DFT results

amorphous HfO2 with 6.7 OH per nm², carrying the product of Ru(chd)(CO)3 → Ru(chd)(CO)2* + CO, reaction Ru(chd)(CO)2* + H2 → Ru(chd)(CO)2(H2) (which leaves the surface), 1.19 nm² cell, gas at 10 Pa
functional: transition-state theory on r2SCAN+rVV10
remark: not checked against measurements; one patch of a glass that a learned potential made
lg(k_des/s⁻¹) for gaseous product desorption, T = 250 °C: 9.9
log10 of the fraction of impinging molecules that react at 250 °C: -6.1

amorphous SiO2 with 4.1×10¹⁴ OH/cm², reaction O-H* + Ru(EtCp)2 → O-Ru(EtCp)* + EtCpH (Ru(EtCp)2 = bis(ethylcyclopentadienyl)ruthenium) at a full inhibitor layer of benzotriazole (bound by benzotriazole + OH* → C6H4N3* + H2O; 2.1 per nm²), less one molecule per cell,, 1.45 nm² cell, gas at 10 Pa
functional: transition-state theory on ωB97M-V//r2SCAN+rVV10
remark: not checked against measurements; one patch of a glass that a learned potential made; the reference layer relaxed to a lower form; the slab has a lower form; with estimated vibrations
lg(k_des/s⁻¹) for gaseous product desorption, T = 250 °C: 6.4
log10 of the fraction of impinging molecules that react at 250 °C: -14.8